Calculated properties

Crystal, Functional, Result
Pnma MgB4(101) on Fmmm Rb2P3(011), r²SCAN+rVV10 with HSE06 band edges, band offset VBM(MgB4) − VBM(Rb2P3) 0.851 eV; band offset CBM(MgB4) − CBM(Rb2P3) 0.168 eV
SrSnO3/LaScO3 (substrate: CaZr0.5Sn0.5O3(001)), a dielectric-dependent hybrid+SOC, band offset VBM(SrSnO3) − VBM(LaScO3) -0.727 eV; calculated band gap Eg of SrSnO3 4.56 eV; calculated band gap Eg of LaScO3 6.21 eV
Na2HgO2 (001)/Ge (111) stack, r²SCAN+rVV10 with HSE06 band edges, band offset VBM(Na2HgO2) − VBM(Ge) -0.827 eV; band offset CBM(Na2HgO2) − CBM(Ge) 1.29 eV
IrF3 (01-12)/hexagonal GaN (10-10) interface, r²SCAN+rVV10, separation work 1.64 J/m²; closest atomic contact across the interface 1.86 angstrom; interface dipole Δ 2.24 eV